DFT results

CuInSnS4 in Imma by r²SCAN => electron density of states mass 0.39 m_e, effective density of conduction states at 300 K 6.1e+18 per cm³, distance to the next conduction band 0.00 eV, hole mass 1.2 m_e, hole density of states mass 4.9 m_e, effective density of valence states at 300 K 2.7e+20 per cm³
K₂TiHF₇ in P2₁/m by r²SCAN => electron density of states mass 48 m_e, effective density of conduction states at 300 K 8.4e+21 per cm³, distance to the next conduction band 0.00 eV, hole mass 22 m_e, hole density of states mass 29 m_e, effective density of valence states at 300 K 3.9e+21 per cm³